wurtzite GaN with Ca on 16.7% of the cation sites and Si on 16.7% of the cation sites ((0001) film at 0% biaxial strain, one quasi-random Ga32Ca8Si8N48 cell) was studied in LDA (remark: the same calculation in r2SCAN+rVV10 missed its lab check), where its optical permittivity perpendicular to c equals 5.68 and its optical permittivity along c equals 5.78.